r2SCAN gives gold substituting for germanium in beta-molybdenum digermanide (site fraction 1/18) a lattice parameter along the a axis of 3.320 angstrom, a length of lattice vector c of 8.288 angstrom, an average nearest-neighbor distance at the 10-coordinate dopant site of 2.755 angstrom and a relative change in volume per atom of 1.258 %.
PBEsol gives Cd substituting for Cr (8-fold site) in Cr4VTe8 [P-3m1] (1 in 8) a lattice parameter along the a axis of 7.803 angstrom, a length of lattice vector c of 6.090 angstrom, an average nearest-neighbor distance at the 8-coordinate dopant site of 2.954 angstrom and a relative change in volume per atom of 4.641 %.